KBeAs [P63/mmc] by r2SCAN+rVV10 -> magnetic moment per atom 0.0 μ_B/atom
Y3FeO6 [R3] by r2SCAN -> largest site-resolved magnetic moment 3.93 μB, μ_0M_s 0.00 T, E(lowest non-FM order) − E(FM) -2 meV per magnetic atom
CeIrIn [P-62m] by PBE -> D_calc 11.14 g/cm3, decomposition energy (negative if stable) -33 meV/atom, cohesive energy (E_coh) 5.34 eV atom⁻¹, N(EF) 1.43 per eV per atom
NaCaSb [Pnma] by r2SCAN+rVV10 -> D_calc 3.57 g/cm3, decomposition energy (negative if stable) -46 meV/atom, cohesive energy (E_coh) 3.01 eV atom⁻¹